First-principles data

[DFT-PBEsol] Hg₂Cd₂O₃Te in #123 (remark: doubtful): lattice constant c = 9.836 Å
[DFT (LDA)] SiCO4 in Cmmm, at 20 GPa (remark: doubtful): lattice constant c = 2.462 Å, mean distance to the nearest neighbour = 1.625 Å, longest distance from O to its first shell of neighbours = 1.669 Å
[DFT-PBEsol] GeSi₃C₃Sn in #156, -1% uniaxial strain parallel to [11̄00] (remark: doubtful): lattice constant c = 11.48 Å, shortest distance from Ge to its first shell of neighbours = 2.285 Å, longest distance from Ge to its first shell of neighbours = 2.289 Å
[DFT-PBEsol] V2RuFe in P4/mmm, +1.6% biaxial strain in the (100) plane: lattice constant c = 5.868 Å, density = 8.576 g/cm³, mean distance to the nearest neighbour = 2.511 Å, shortest distance from Fe to its first shell of neighbours = 2.487 Å, longest distance from Fe to its first shell of neighbours = 2.487 Å, strain normal to the (100) plane = -1.631 %
[DFT-PBE] Ba₂ZrTiO₆ in #123, (100) in-plane biaxial strain of +3%: lattice constant c = 4.285 Å, density = 5.742 g/cm³, mean distance to the nearest neighbour = 2.221 Å, shortest distance from Ti to its first shell of neighbours = 2.011 Å, longest distance from Ti to its first shell of neighbours = 2.142 Å, strain normal to the (100) plane = -1.734 %
[DFT-PBEsol] BaSrZr2O6 in P4/mmm, +1.6% uniaxial strain along [100]: lattice constant c = 8.289 Å, density = 5.760 g/cm³, mean distance to the nearest neighbour = 2.246 Å, shortest distance from O to its first shell of neighbours = 2.047 Å, longest distance from O to its first shell of neighbours = 2.112 Å, mean transverse strain = -0.304 %
[DFT-r2SCAN] Mg₂Zn₅O₇ in #160, (101̄0) in-plane biaxial strain of +0.5%: lattice constant c = 55.51 Å, density = 4.856 g/cm³, mean distance to the nearest neighbour = 1.975 Å, shortest distance from Mg to its first shell of neighbours = 1.964 Å, longest distance from Mg to its first shell of neighbours = 1.979 Å, strain normal to the (10-10) plane = -0.540 %
[DFT-PBEsol] rutile HfO2 in P42/mnm, +1.2% uniaxial strain along [100]: lattice constant c = 3.194 Å, density = 9.418 g/cm³, mean distance to the nearest neighbour = 2.078 Å, shortest distance from Hf to its first shell of neighbours = 2.078 Å, longest distance from Hf to its first shell of neighbours = 2.080 Å, mean transverse strain = -0.457 %; vs measured: unstrained HfO2 (tetragonal, P42/nmc): density = 10.1 g/cm³
[DFT-PBEsol] CaLiSi in #129 (remark: doubtful): lattice constant c = 7.737 Å
[DFT-PBEsol] Ti₂CN in #123, -0.8% uniaxial strain parallel to [100]: lattice constant c = 4.254 Å, density = 5.300 g/cm³, mean distance to the nearest neighbour = 2.118 Å, shortest distance from Ti to its first shell of neighbours = 2.118 Å, longest distance from Ti to its first shell of neighbours = 2.127 Å, mean transverse strain = 0.169 %
[DFT-r2SCAN] B₃P₂As in #119, -0.5% uniaxial strain parallel to [100]: lattice constant c = 13.87 Å, density = 3.825 g/cm³, mean distance to the nearest neighbour = 1.982 Å, shortest distance from As to its first shell of neighbours = 2.040 Å, longest distance from As to its first shell of neighbours = 2.044 Å, mean transverse strain = 0.056 %
[DFT-PBE] GaAl₂Sb₂As in #156, (101̄0) in-plane biaxial strain of +2%: lattice constant c = 10.69 Å, density = 4.274 g/cm³, mean distance to the nearest neighbour = 2.603 Å, shortest distance from Sb to its first shell of neighbours = 2.664 Å, longest distance from Sb to its first shell of neighbours = 2.737 Å, strain normal to the (10-10) plane = -1.182 %